CoTiSn (space group P63/mmc), +1.5% biaxial strain in the (10-10) plane, other dimensions held / PBE / nearest-neighbor distance averaged over all atoms: 2.654 Å / minimum first-shell distance around Co: 2.577 Å / first-shell Co bond distance (max.): 2.959 Å
MgGeZn2O4 (space group Cm, #8), on the lattice of MgCdZn2O4 / PBE / nearest-neighbor distance averaged over all atoms: 2.001 Å / average distance from the Ge site to its 4 nearest neighbors: 2.215 Å